Computed values

Formula & Symmetry & System & Functional & Remark & Formation energy [eV/atom] & lab value \\
\hline
rhombohedral YLuO$_3$ (yttrium lutetium oxide) & R32 & - & PBEsol & doubtful: it includes the strain energy of another functional's geometry & -3.58 & - \\
tetragonal In$_2$Ga$_2$Al$_3$P$_7$ (indium gallium aluminum phosphide) & I-4m2 & - & PBE & - & -0.44 & - \\
orthorhombic AgAuCl$_3$Cs$_2$I$_3$ & Amm2 & Amm2 order with 33% unlike pairs & PET-OMat-S+D3(BJ) (machine-learned potential) & - & -1.14 & - \\
SnGe & I-4m2 & - & PET-MAD-S 1.6 (machine-learned potential) & - & 0.29 & - \\
tetragonal intermetallic Fe$_2$IrAl & P4/mmm & - & LDA & doubtful: it includes the strain energy of another functional's geometry & -0.19 & - \\
orthorhombic W$_3$CrO$_{12}$ (tungsten chromium oxide) & Pmmm & - & PBE & - & -1.89 & - \\
orthorhombic intermetallic Fe$_2$Co$_3$Ni$_3$ & Pmc2$_1$ & - & MACE-MPA-0 (machine-learned potential) & - & -0.04 & - \\
trigonal ScInAl$_2$N$_4$ (scandium indium aluminum nitride) & P3m1 & - & PBE & doubtful: it includes the strain energy of another functional's geometry & -0.94 & - \\
orthorhombic ZrWSi$_4$ (zirconium tungsten silicide) & F222 & - & LDA & doubtful: it includes the strain energy of another functional's geometry & -0.47 & - \\
rhombohedral HgZnTe$_2$ (mercury zinc telluride) & R3m & - & MACE-MPA-0 (machine-learned potential) & - & -0.32 & - \\
trigonal Cd$_3$SSe$_5$Sn$_2$Zn & P3m1 & - & RPBE & - & -0.50 & - \\
cubic CsOs$_2$S$_6$ (cesium osmium sulfide) & Fd-3m & - & PBEsol & doubtful: it includes the strain energy of another functional's geometry & -0.14 & - \\
ScPb2TaO6 & Amm2 & - & r²SCAN & - & -2.58 & - \\
orthorhombic GeO$_4$Si & Pmma & - & PBE+D3 & doubtful: it includes the strain energy of another functional's geometry & -2.03 & - \\
orthorhombic FNa$_2$Se$_2$Y & Cmmm & - & SevenNet-0 (machine-learned potential) & - & -1.90 & - \\
rhombohedral CaMnSSe & R3m & - & LDA & not the ground state; doubtful: it includes the strain energy of another functional's geometry & -1.11 & - \\
Ga3As2Sb & P3m1 & - & PBEsol & - & -0.22 & - \\
HfSn2SiO8 & C2/m & - & MACE-MPA-0 (machine-learned potential) & - & -2.45 & - \\
monoclinic Ir$_2$CoNiSi$_4$ (iridium cobalt nickel silicide) & Pm & - & PBE & - & -0.62 & - \\
monoclinic AsB$_6$N$_5$ & Cm & - & PET-OMAD-S (machine-learned potential) & doubtful: it includes the strain energy of another functional's geometry & -0.83 & - \\
monoclinic La$_2$YLuO$_6$ (lanthanum yttrium lutetium oxide) & Pm & - & PBE & doubtful: it includes the strain energy of another functional's geometry & -3.42 & - \\
trigonal GeSb$_4$Se$_4$ & P-3m1 & - & PET-OMat-S (machine-learned potential) & doubtful: it includes the strain energy of another functional's geometry & -0.16 & - \\
rhombohedral Mn$_2$FeTe$_3$ (manganese iron telluride) & R32 & - & PBE & - & -0.01 & - \\
monoclinic CSi$_3$Sn$_4$ & Pm & - & PBE & - & 0.27 & - \\
tetragonal ZrCrN$_2$ (zirconium chromium nitride) & P4/mmm & - & PBEsol & doubtful: it includes the strain energy of another functional's geometry & -1.17 & - \\
tetragonal PbCaVO$_4$ (lead calcium vanadium oxide) & I4mm & - & PBE & doubtful: it includes the strain energy of another functional's geometry & -2.26 & - \\
tetragonal LaBiAl$_2$O$_6$ (lanthanum bismuth aluminum oxide) & P4$_2$/mcm & - & vdW-DF-cx & - & -3.03 & - \\
orthorhombic intermetallic Fe$_4$Ni$_3$ & Immm & - & SevenNet-l3i5 (machine-learned potential) & - & -0.07 & - \\
rhombohedral NaKCl$_2$ (sodium potassium chloride) & R-3m & - & PBE & - & -1.89 & - \\
monoclinic Ge$_4$Si$_3$Sn & Cc & - & MACE-MPA-0 (machine-learned potential) & - & 0.06 & - \\
tetragonal intermetallic ZrTaPtZn & P4mm & - & PBEsol & - & -0.34 & - \\
rhombohedral CNiO$_3$ & R-3c & - & PBE+U & - & -1.67 & formation enthalpy = -664 kJ/mol (298 K) \\